Q: What does HSE06 give for a cadmium atom occupying a gallium lattice site next to a fluorine atom occupying a nitrogen lattice site in wurtzite gallium nitride (charge 0, spin 1/2, about C1 symmetry, nucleus: Cd with 3 N at 2.15 to 2.18 Å and 1 F at 2.36 Å, part of the defect, 3.13 Å from the atom with the most spin) (remark: this charge is never the stable one; the isotropic part lacks core polarization)?
A: The ¹¹¹Cd isotropic hyperfine coupling constant is -601 MHz and the ¹¹¹Cd dipolar hyperfine constant A<sub>dip</sub> (A∥ = A<sub>iso</sub> + 2A_dip) is -35.8 MHz.

Q: What does PBEsol on HSE06 geometries give for a cadmium atom occupying a magnesium lattice site in rock-salt magnesium oxide (charge +1, spin 1/2, about D2h symmetry, nucleus: Cd with 6 O at 2.14 to 2.22 Å, part of the defect, 2.14 Å from the atom with the most spin) (remark: the isotropic part lacks core polarization)?
A: The ¹¹¹Cd isotropic hyperfine coupling constant is 197 MHz and the ¹¹¹Cd dipolar hyperfine constant A<sub>dip</sub> (A∥ = A<sub>iso</sub> + 2A_dip) is 53.9 MHz.